formula	case	functional	remark	result
hydrogen-passivated silicon (001) surface with 2×1 periodicity	reaction H* + H* → H2(g) (recombinative desorption; both atoms leave one Si atom) with both atoms from the first of two neighbouring top atoms that aren't dimerised (SiH-H and SiH-H), surface supercell of 2.36 nm²	r2SCAN+rVV10	not checked against measurements	reaction energy (to the separated products) 1.74 eV; reaction energy (to the adsorbed products, before desorption) 1.92 eV
elementary step H2* → 2H* on Mo(110) in the presence of 1.8 CH2CHCH2* per nm²	A = 1.12 nm²	optB88-vdW//rev-vdW-DF2	not checked against measurements	reaction energy (each species adsorbed separately) -1.09 eV
pristine Ru(0001)	reaction Hf(OtBu)4 → Hf(OtBu)3* + OtBu* (Hf(OtBu)4 = tetrakis(tert-butoxo)hafnium) at a full inhibitor layer of butanal (bound by butanal → C4H7O* + ½ H2; 3.8 per nm²), less one molecule per cell,, supercell area of 1.57 nm²	optB88-vdW//r2SCAN+rVV10	not checked against measurements; the inhibitors move aside, over an unknown barrier	reaction energy (from the separated reactants to the adsorbed products) -0.63 eV
hydroxylated m-ZrO2(-111) with 4.5 bridging OH/nm²	reaction O-[C3H9Si]* + MoCl5 → O-MoCl4* + [C3H9Si]Cl at a full inhibitor layer of (dimethylamino)trimethylsilane (bound by SiMe3(NMe2) + H* → SiC3H9* + C2H7N; 3.0 per nm²), supercell area of 1.33 nm²	rev-vdW-DF2//r2SCAN+rVV10	not checked against measurements; a surface atom is drawn up, over an unknown barrier; other bonds change too	reaction energy (from the separated reactants to the adsorbed products) -1.38 eV; reaction energy (from the separated reactants to the separated products) -1.11 eV
pristine W(110)	reaction Mo(NMe2)4 → C8H23MoN4* + H* (by C-H scission; Mo(NMe2)4 = tetrakis(dimethylamido)molybdenum) at a full inhibitor layer of butanethiol (bound by BuSH → C4H9* + S* + ½ H2; 2.7 per nm²), less one molecule per cell,, supercell area of 1.48 nm²	r2SCAN+rVV10	not checked against measurements	reaction energy (from the separated reactants to the adsorbed products) -1.39 eV
hydrogen loss from adsorbed SiHOH (SiHOH* → SiOH* + H*) on the Mo/Si-terminated (110) slab of tetragonal MoSi2	-	RPBE//rev-vdW-DF2	not checked against measurements	reaction energy (each species adsorbed separately) 0.16 eV
PO* → O* + P* on Ir(211)	-	rev-vdW-DF2	not checked against measurements	reaction energy (each species adsorbed separately) -0.44 eV
Si0.5Ge0.5(100)-(2×1), with one F on each dimer atom	etch step (*Ge)SiF3 + F(g) → *Ge• + SiF4(g) (F• breaking the last Si-Ge back bond, from the Si side; once the site has reacted with 2 F2), 1.22 nm² cell, Si site starting with 1.56, 1.59 and 1.59 Å bonds to F and one 2.36 Å bond to Ge	RPBE//r2SCAN+rVV10	not checked against measurements; its electronic state is in doubt; one random arrangement of the alloy	reaction energy (from the separated reactants to the adsorbed products, before desorption) -4.85 eV; desorption energy of the gaseous product -0.25 eV
cyclo[CH2CHCHCH2CHCHCHCH]* + * → cyclo[CH2CHCHCHCHCHCHCH]* + H* over Cu(111)	-	r2SCAN+rVV10//rev-vdW-DF2	not checked against measurements	reaction energy (each species adsorbed separately) -0.34 eV
GaN(0001), with OH on three in four of the top Ga atoms and H2O on the rest	reaction O-H* + MoO2Cl2 → O-MoO2Cl* + HCl (first ligand exchange), surface supercell of 1.05 nm²	HSE06-D3(BJ)//r2SCAN+rVV10	not checked against measurements; the polar slab has an unscreened field	reaction energy (from the separated reactants to the separated products, at the best site found) -1.01 eV
amorphous SiO2 with 4.1 OH per nm²	reaction O-H* + GaCl3 → O-GaCl2* + HCl, 1.45 nm² cell	rev-vdW-DF2//r2SCAN+rVV10	not checked against measurements; one patch of a glass that a learned potential made; the reference surface relaxed to a lower form; the slab has a lower form	reaction energy (from the separated reactants to the adsorbed products) -0.36 eV; reaction energy (from the separated reactants to the separated products) -0.03 eV; desorption energy of the gaseous product 0.33 eV
reaction of adsorbed IrCl3 with adsorbed SiCl3 to give adsorbed IrCl2 and SiCl4 on silicon-terminated IrSi(011) (lattice constants b < a < c)	-	r2SCAN+rVV10//rev-vdW-DF2	this method puts whole depositions too far uphill; a bond is so stretched that an adsorbate may be little more than its pieces	reaction energy (each species adsorbed separately) 0.86 eV
fluorinated α-Al2O3(0001), with 15.3 F per nm²	ligand transfer F* + SiCl4 → Cl* + SiFCl3, which hands Cl to a top Al atom (originally bonded to 3 O and 3 F), 1.37 nm² cell	RPBE//r2SCAN+rVV10	not checked against measurements; a surface atom is also pulled from its site	reaction energy (from the separated reactants to the adsorbed products, before desorption) 1.85 eV
elementary step Ni(PF3)2* → Ni(PF3)* + PF3* on NiSi(111) with mixed Ni/Si termination	-	r2SCAN+rVV10//rev-vdW-DF2	this method puts whole depositions too far uphill	reaction energy (each species adsorbed separately) -0.45 eV
reaction RhCp(CO)* → Rh(Cp)* + CO* on Rh(211)	-	RPBE//rev-vdW-DF2	this method puts whole depositions too far uphill	reaction energy (each species adsorbed separately) -0.25 eV
reaction Ti(CH3)Cp2* → TiCp2* + CH3* on Si-terminated C54-TiSi2(111)	-	optB88-vdW//rev-vdW-DF2	this method puts whole depositions too far uphill	reaction energy (each species adsorbed separately) -0.10 eV